First-principles data

At the Boltzmann equation in r2SCAN, with Al's mass set to 69.7 level, ZnAl2GeN4 (Pmn21) (temperature: 300, grain: 20, mass of: Al, mass: 69.7) shows a coherence fraction κC/(κP + κC) at 300 K from r2SCAN BTE calculations with one element's mass modified of 0.21 %, a four-phonon scattering fraction for heat-carrying modes at 300 K from the Boltzmann transport equation with r2SCAN and an altered atomic mass for one element of 3.3 %, a Λ50 at 300 K (phonon BTE, r2SCAN, mass of one element changed) of 547.2 nm, a BTE-calculated LTC along the a axis at 300 K using r2SCAN with one element assigned a different mass of 90.66 W/(m·K), a b-axis lattice thermal conductivity at 300 K (BTE, r2SCAN) with the atomic mass of one element changed of 89.39 W/(m·K) and a phonon thermal conductivity in the c direction at 300 K from the BTE with r2SCAN force constants and one element assigned a different mass of 100.00 W/(m·K).